Simulation summary

r2SCAN meta-GGA run on BCN:H glass (10 at.% B, 56 at.% C, 8 at.% N and 26 at.% H, mass density 2.918 g cm⁻³) (remark: a learned potential made the glass) finished: static dielectric constant = 7.61
r2SCAN meta-GGA run on SiAsSe glass (atomic ratio Si:As:Se = 13:31:56) (remark: a learned potential made the glass) finished: static dielectric constant = 8.26
r²SCAN+rVV10 run on amorphous Hf86Si8Al6 oxynitride with 22% N (remark: a learned potential made the glass) finished: density = 9.031 g/cm³, Young's modulus = 159 GPa, mean coordination of the cations = 5.94, mean bond length = 2.086 Å, formation energy = -3.17 eV/atom
r²SCAN+rVV10 run on In19.2Ga11.5Ge7.7O61.5 glass (remark: a learned potential made the glass) finished: density = 5.965 g/cm³, Young's modulus = 101 GPa, mean coordination of the cations = 5.16, mean bond length = 2.022 Å, formation energy = -1.84 eV/atom
r²SCAN with HSE06's shift run on amorphous Hf48Al24La16Ta12 oxide (remark: a learned potential made the glass) finished: calculated Tauc gap = 5.20 eV, refractive index at 633 nm = 2.003
HSE06 hybrid DFT run on amorphous Al50Si40La10 oxide (remark: a learned potential made the glass) finished: calculated gap with tail states = 5.70 eV
r2SCAN meta-GGA run on amorphous Si78Al22 oxynitride with 76% N (remark: a learned potential made the glass) finished: static dielectric constant = 8.24
r²SCAN with HSE06's shift run on La17.7Ta9.7Ti7.3O65.3 glass (remark: a learned potential made the glass) finished: calculated Tauc gap = 4.75 eV, refractive index at 633 nm = 2.103
r2SCAN meta-GGA run on Y17.4Al9.4Ta9.4O63.8 glass (remark: a learned potential made the glass) finished: static dielectric constant = 16.5
r²SCAN with HSE06's shift run on amorphous Si36H35C29 at 2.078 g/cm³ (remark: a learned potential made the glass; this method failed a lab check: refractive index) finished: refractive index at 633 nm = 2.271
r²SCAN+rVV10 run on SiOH glass (atomic ratio Si:O:H = 78:10:12, mass density 2.380 g cm⁻³) (remark: a learned potential made the glass) finished: Young's modulus = 103 GPa, mean bond length = 2.248 Å, formation energy = -0.181 eV/atom, pressure = 3.5 GPa
r²SCAN+rVV10 run on GeAsSeS glass (atomic ratio Ge:As:Se:S = 21:21:30:28) (remark: a learned potential made the glass) finished: density = 3.743 g/cm³, Young's modulus = 18.2 GPa, mean coordination = 2.63, mean bond length = 2.344 Å, formation energy = -0.165 eV/atom
r2SCAN meta-GGA run on amorphous Ge25Sb5Te53S17 (remark: a learned potential made the glass) finished: static dielectric constant = 21.5
r²SCAN+rVV10 run on Ti6.4La3.4Te24.1O66.1 glass (remark: a learned potential made the glass) finished: density = 5.310 g/cm³, Young's modulus = 49.2 GPa, mean coordination of the cations = 4.64, mean bond length = 2.046 Å, formation energy = -1.76 eV/atom
r²SCAN with HSE06's shift run on Si20.7Ge11.5Zn1.7O66.1 glass (remark: a learned potential made the glass) finished: calculated Tauc gap = 5.55 eV, refractive index at 633 nm = 1.532
r2SCAN meta-GGA run on silicon nitride glass (Si3N4) (remark: a learned potential made the glass) finished: static dielectric constant = 9.34
r²SCAN with HSE06's shift run on amorphous In59Sn22W19 oxide (remark: a learned potential made the glass) finished: calculated Tauc gap = 3.26 eV, refractive index at 633 nm = 2.132
r²SCAN+rVV10 run on GeTeSe glass (atomic ratio Ge:Te:Se = 17:9:74) (remark: a learned potential made the glass) finished: density = 4.374 g/cm³, Young's modulus = 13.6 GPa, mean coordination = 2.37, mean bond length = 2.411 Å, formation energy = -0.0604 eV/atom
r2SCAN meta-GGA run on Hf–Al–O–N glass (25.9 at.% Hf, 14.6 at.% Al, 31.6 at.% O and 28 at.% N) (remark: a learned potential made the glass) finished: static dielectric constant = 19.4
r²SCAN with HSE06's shift run on amorphous Al55Hf26Sr19 oxynitride with 47% N (remark: a learned potential made the glass) finished: calculated Tauc gap = 3.74 eV, refractive index at 633 nm = 2.046
r²SCAN with HSE06's shift run on Si:H glass (60 at.% Si and 40 at.% H, mass density 1.896 g cm⁻³) (remark: a learned potential made the glass; this method failed a lab check: refractive index) finished: refractive index at 633 nm = 3.186
r²SCAN+rVV10 run on Ta23.1Al7.7O69.2 glass (remark: a learned potential made the glass) finished: density = 6.735 g/cm³, Young's modulus = 97.5 GPa, mean coordination of the cations = 5.35, mean bond length = 1.929 Å, formation energy = -3.05 eV/atom
r²SCAN with HSE06's shift run on SiN:H glass (68 at.% Si, 12 at.% N and 20 at.% H, mass density 2.154 g cm⁻³) (remark: a learned potential made the glass; this method failed a lab check: refractive index) finished: refractive index at 633 nm = 3.421
r²SCAN with HSE06's shift run on GeSbTeS glass (atomic ratio Ge:Sb:Te:S = 8:19:18:55) (remark: a learned potential made the glass; this method failed a lab check: Tauc gap, between like materials) finished: calculated Tauc gap = 1.36 eV
r²SCAN+rVV10 run on Al24.3Hf13.1O62.6 glass (remark: a learned potential made the glass) finished: density = 5.863 g/cm³, Young's modulus = 147 GPa, mean coordination of the cations = 5.20, mean bond length = 1.933 Å, formation energy = -3.40 eV/atom
r²SCAN+rVV10 run on Al23.5Si10.5K6.5O59.5 glass (remark: a learned potential made the glass) finished: density = 2.520 g/cm³, Young's modulus = 69.1 GPa, mean coordination of the cations = 4.69, mean bond length = 2.042 Å, formation energy = -3.03 eV/atom
r²SCAN with HSE06's shift run on amorphous Si0.7Ge0.25P0.05O2.025 (remark: a learned potential made the glass) finished: calculated Tauc gap = 6.06 eV, refractive index at 633 nm = 1.508
r2SCAN meta-GGA run on Zn35.5Mg14.5O50 glass (remark: a learned potential made the glass) finished: static dielectric constant = 11.6
r²SCAN+rVV10 run on GaSe3 glass (remark: a learned potential made the glass) finished: density = 4.485 g/cm³, Young's modulus = 21.3 GPa, mean coordination = 2.73, mean bond length = 2.413 Å, formation energy = -0.329 eV/atom
r2SCAN meta-GGA run on GeAsTe glass (atomic ratio Ge:As:Te = 17:8:75) (remark: a learned potential made the glass) finished: static dielectric constant = 21.8
r2SCAN meta-GGA run on amorphous Al55Hf24Si21 oxynitride with 28% N (remark: a learned potential made the glass) finished: static dielectric constant = 10.4
r²SCAN+rVV10 run on Si–Y–Mg–O–N glass (32.3 at.% Si, 5.1 at.% Y, 2 at.% Mg, 33.3 at.% O and 27.3 at.% N) (remark: a learned potential made the glass) finished: density = 3.139 g/cm³, Young's modulus = 145 GPa, mean coordination of the cations = 4.32, mean bond length = 1.834 Å, formation energy = -2.16 eV/atom